Simulation summary

formula	symmetry	functional	remark	E_f [eV per atom]	experimental value
FeTiAs	P6̄2m	TM	doubtful	-0.4	-
Ni₄Al	I4/m	LDA	doubtful: it includes the strain energy of another functional's geometry	-0.3	-
ZrPdAuTl	F4̄3m	SevenNet-0 (machine-learned potential)	-	-0.4	-
Lu4GeAsSe2	P2/m	HSE	doubtful: it includes the strain energy of another functional's geometry	-1.6	-
Mo₂CrS₂Se₄	P3m1	rVV10	not the ground state; doubtful	-0.6	-
Hf₂TlC MAX phase	-	r²SCAN	-	-0.8	-
Y₂TiMoCSi₂	Cm	GGA-PBEsol	-	-0.7	-
MoPtSe₂Te₂	Cm	mBEEF	doubtful: it includes the strain energy of another functional's geometry	-0.2	-
Ir₂Pt₇	P3̄1m	r²SCAN	-	0.1	-
CuInHf₂O₆	R3	RPA@r²SCAN	-	-2.7	-
MoTlBr₆	Fm3̄m	r²SCAN-L	doubtful: it includes the strain energy of another functional's geometry	-0.7	-
LiCa₅Cd₅Sn	Imm2	r²SCAN	-	-0.4	-
NbCrPt₆	P4/mmm	SevenNet-l3i5 (machine-learned potential)	-	-0.4	-
La₂Se₂HF	P6̄m2	LDA	-	-2.4	-
La₅Zn₂Sn	I4/mcm	AM05	doubtful: it includes the strain energy of another functional's geometry	-0.3	-
Ga₂Al₂P₃Sb	R3m	MS-B86bl	-	-0.4	-
In3AlNP3	P3m1	rev-vdW-DF2	doubtful: it includes the strain energy of another functional's geometry	-0.2	-
K₆Na₆BiSb₃	Cm	PET-MAD-S 1.6 (machine-learned potential)	-	-0.6	-
PtWSe4	C2/m	rVV10	-	-0.2	-
VOI	P2/c	r²SCAN+rVV10	-	-1.9	-
PtS (platinum monosulfide)	P6₃mc	GGA-PBEsol	-	0.0	PtS (cooperite, P42/mmc): formation enthalpy = -81.6 kJ/mol
Zn₂HgSe₂Te	Cm	HSE	-	-0.6	-
ScPd₈	I4/mmm	SCAN	doubtful: it includes the strain energy of another functional's geometry	-0.4	-
Ca₂Cu₂Zn	Immm	GGA-PBEsol	-	-0.2	-